Simulation summary

amorphous-phase InGaZnO4, O atom (neighbours Ga at 2.03 Å (which has 5 O), In at 2.04 Å (4 O), In at 2.22 Å (6 O); 2.34 Å from the defect) at an O vacancy (charge +2; the missing O was bonded to 2 In and 1 Ga; nearest metals In at 2.3 Å, In at 2.5 Å, Ga at 3.0 Å, In at 3.2 Å and Ga at 3.4 Å), broadened by 1 eV, energy scale aligned to the experimental peak of ZnO | LAK with a full core hole on r2SCAN geometries (remark: such values missed their lab check; a learned potential made the glass) | O K-edge XANES onset energy at σ = 0.25 Mb: 531.13 eV | center of gravity of the O K-edge absorption from 528 to 548 eV: 538.21 eV | O K-edge XAS peak position (1st of 5 peaks): 532.3 eV | O K-edge XAS peak position (peak 2 of 5): 534.0 eV | energy of the 3rd of 5 absorption maxima at the oxygen K edge: 537.5 eV | oxygen K-edge absorption peak energy (4th of 5 peaks): 539.2 eV